{"formula": "Ga₂Al₃NP₄", "sg": "P1", "xc": "DFT-HSE06", "energy of mixing from Al5NP4 and Ga5NP4 in the I-4 structure [meV/atom]": -20.33}